Calculated properties

Crystal  Symmetry  Theory  Result
KAgZn2As2Se6  I222  HSE  computed VBM–CBM gap 2.0 eV
magnesium indium nitride (Mg2InN)  P63/mmc  r²SCAN  current spin polarization P (majority minus minority) 0.00 %; ħω_p (minimum over directions) 2.03 eV; highest Drude plasma frequency along any direction 5.80 eV; ρλ product 18.7 10⁻¹⁶ Ω m²; (ρλ)_min (best transport axis) 14.1 10⁻¹⁶ Ω m²; ρλ along the worst axis 54.9 10⁻¹⁶ Ω m²